Calculations on an O atom (bonded to 3 Ga; 3.50 Å from the defect) at interstitial H (charge -1; as a hydroxyl; nearest metals Ga at 2.4 Å, Ga at 2.5 Å, Ga at 2.9 Å, Ga at 3.0 Å and Ga at 3.2 Å) in Ga-Zn-O in the amorphous phase (Ga:Zn at. ratio 5:1) with r2SCAN (remark: such values missed their lab check; a learned potential made the glass; metals trap two of the electrons; includes a lasting rearrangement of the glass) yield a quadrupole coupling C_Q of ¹⁷O of 6.34 MHz and a field-gradient asymmetry η of 0.22.
With LAK on r²SCAN geometries, we obtain for an O atom (bonded to 1 In and 2 Ga; 3.04 Å from the defect) at interstitial H (charge +1; as a hydroxyl; nearest metals Ga at 2.4 Å, Ga at 2.6 Å, Ga at 2.9 Å, Ga at 2.9 Å and In at 3.1 Å) in amorphous In-Ga oxide (In:Ga = 1:5) (remark: such values missed their lab check; a learned potential made the glass; includes a lasting rearrangement of the glass) a quadrupole coupling C_Q of ¹⁷O of 4.28 MHz.
Calculations on an O atom (bonded to 2 In and 1 Zn; 2.39 Å from the defect) at interstitial H (charge -1; as H on metal; nearest metals Zn at 1.6 Å, In at 1.9 Å, In at 3.1 Å, In at 3.3 Å and Zn at 3.5 Å) in amorphous In-Ga-Zn oxide (In:Ga:Zn = 2:1:3) with r2SCAN (remark: such values missed their lab check; a learned potential made the glass; usually not the lowest form at this charge) yield a quadrupole coupling C_Q of ¹⁷O of 4.79 MHz and a field-gradient asymmetry η of 0.59.
With r2SCAN, we obtain for an O atom (bonded to 1 Ga and 3 Zn at 1.85 to 2.24 Å) in amorphous Ga-Zn oxide (Ga:Zn = 1:5) (defect-free, quenched sample 3) (remark: such values missed their lab check; a learned potential made the glass) a quadrupole coupling C_Q of ¹⁷O of 3.47 MHz and a field-gradient asymmetry η of 0.22.
With LAK on r²SCAN geometries, we obtain for an O atom (bonded to 3 Ga; 2.70 Å from the defect) at interstitial H (charge -1; as H on metal; nearest metals Ga at 1.5 Å, Ga at 2.6 Å, Ga at 2.6 Å, Ga at 2.7 Å and Ga at 3.4 Å) in Ga2O3 in the amorphous phase (remark: such values missed their lab check; a learned potential made the glass; usually not the lowest form at this charge) a quadrupole coupling C_Q of ¹⁷O of 3.73 MHz.
Calculations on an O atom (bonded to 2 In, 1 Ga and 1 Zn; 3.30 Å from the defect) at an O vacancy holding one H (charge +1; as H on metal; the missing O was bonded to 1 In and 2 Zn; nearest metals Zn at 1.9 Å, Zn at 1.9 Å, In at 2.8 Å, Ga at 3.2 Å and Ga at 3.4 Å) in amorphous In-Ga-Zn oxide (In:Ga:Zn = 1:1:2) with HSE06 on r²SCAN geometries (remark: such values missed their lab check; a learned potential made the glass) yield a quadrupole coupling C_Q of ¹⁷O of -2.44 MHz.
With HSE06 on r²SCAN geometries, we obtain for an O atom (bonded to 1 In, 1 Ga and 1 Zn at 1.81 to 2.11 Å) (the higher in coupling of 2 such) in amorphous In-Ga-Zn-O (In:Ga:Zn = 1:2:1) (undefected host, quenched structure no. 7) (remark: such values missed their lab check; a learned potential made the glass) a quadrupole coupling C_Q of ¹⁷O of 5.41 MHz.
With HSE06 on r²SCAN geometries, we obtain for an O atom (bonded to 1 In, 1 Ga and 1 Zn; 3.79 Å from the defect) at an O vacancy holding one H (charge -1; as H on metal; the missing O was bonded to 2 In, 1 Ga and 1 Zn; nearest metals In at 1.7 Å, Ga at 2.0 Å, In at 2.4 Å, Zn at 2.7 Å and Zn at 3.4 Å) in amorphous InGaZnO4 of low density (4.75 g/cm³) (remark: such values missed their lab check; a learned potential made the glass; it may ionize in a larger cell; metals trap two of the electrons, and in HSE06 such forms are almost never as stable as charge +1) a quadrupole coupling C_Q of ¹⁷O of 4.95 MHz.
With HSE06 on r²SCAN geometries, we obtain for an O atom (bonded to 1 Ga and 2 Zn; to 2 Ga and 2 Zn without the defect; 2.23 Å from the defect) at an O vacancy (charge 0; the missing O was bonded to 1 Ga and 3 Zn; nearest metals Ga at 1.4 Å, Zn at 2.0 Å, Zn at 2.4 Å, Zn at 2.5 Å and Ga at 3.4 Å) in Ga-Zn-O in the amorphous phase (Ga:Zn at. ratio 1:2) (remark: such values missed their lab check; a learned potential made the glass; includes a lasting rearrangement of the glass) a quadrupole coupling C_Q of ¹⁷O of 5.54 MHz.
With HSE06 on r²SCAN geometries, we obtain for an O atom (bonded to 4 Zn at 1.96 to 2.08 Å) (the lower in coupling of 2 such) in amorphous In-Zn oxide (In:Zn = 1:5) (defect-free, quenched sample 5) (remark: such values missed their lab check; a learned potential made the glass) a quadrupole coupling C_Q of ¹⁷O of -3.55 MHz.
Calculations on an O atom (bonded to 1 In, 2 Ga and 1 Zn; 3.82 Å from the defect) at an O vacancy holding one H (charge -1; as H on metal; the missing O was bonded to 1 In and 2 Ga; nearest metals Ga at 1.9 Å, Ga at 2.0 Å, In at 2.3 Å, In at 3.0 Å and Zn at 3.5 Å) in amorphous In-Ga-Zn-O (In:Ga:Zn = 2:1:1) with HSE06 on r²SCAN geometries (remark: such values missed their lab check; a learned potential made the glass; it may ionize in a larger cell; metals trap two of the electrons, and in HSE06 such forms are almost never as stable as charge +1) yield a quadrupole coupling C_Q of ¹⁷O of -2.68 MHz.
Calculations on an O atom (bonded to 1 In, 2 Ga and 1 Zn; 2.79 Å from the defect) at interstitial H (charge -1; as H on metal; nearest metals Ga at 1.7 Å, In at 1.9 Å, Ga at 2.8 Å, Ga at 3.0 Å and Ga at 3.0 Å) in amorphous In-Ga-Zn-O (In:Ga:Zn = 2:3:1) with r2SCAN (remark: such values missed their lab check; a learned potential made the glass; usually not the lowest form at this charge) yield a quadrupole coupling C_Q of ¹⁷O of 3.45 MHz and a field-gradient asymmetry η of 0.56.
With r2SCAN, we obtain for an O atom (bonded to 3 Ga at 1.78 to 1.96 Å) in amorphous Ga-Zn oxide (Ga:Zn = 2:1) (defect-free, quenched sample 8) (remark: such values missed their lab check; a learned potential made the glass) a quadrupole coupling C_Q of ¹⁷O of 4.89 MHz and a field-gradient asymmetry η of 0.65.
Calculations on an O atom (bonded to 3 Ga; 3.28 Å from the defect) at an O vacancy with one H 3.4 Å away (charge +1; as H on metal; the missing O was bonded to 1 In and 3 Ga; the metals nearest to the vacant site are Ga at 1.8 Å, Ga at 2.0 Å, Ga at 2.2 Å, In at 2.7 Å and Ga at 3.3 Å) in In-Ga-O in the amorphous phase (In:Ga at. ratio 1:2) with LAK on r²SCAN geometries (remark: such values missed their lab check; a learned potential made the glass) yield a quadrupole coupling C_Q of ¹⁷O of 4.97 MHz.
With LAK on r²SCAN geometries, we obtain for an O atom (bonded to 3 Ga; 3.55 Å from the defect) at an O vacancy holding one H (charge +1; as H on metal; the missing O was bonded to 2 Ga and 1 Zn; nearest metals Ga at 1.7 Å, Ga at 2.2 Å, Zn at 2.7 Å, Ga at 2.9 Å and Ga at 3.5 Å) in amorphous In-Ga-Zn-O (In:Ga:Zn = 1:4:1) (remark: such values missed their lab check; a learned potential made the glass) a quadrupole coupling C_Q of ¹⁷O of 5.58 MHz.
Calculations on an O atom (bonded to 2 In and 1 Ga; 2.63 Å from the defect) at an O vacancy holding two H (charge 0; as two H on metals; the missing O was bonded to 3 In and 1 Zn; nearest metals In at 2.1 Å, In at 2.1 Å, Zn at 2.3 Å, In at 2.5 Å and Zn at 2.9 Å) in amorphous In-Ga-Zn-O (In:Ga:Zn = 3:1:1) with HSE06 on r²SCAN geometries (remark: such values missed their lab check; a learned potential made the glass; the sign means little, as η is near 1) yield a quadrupole coupling C_Q of ¹⁷O of 4.66 MHz.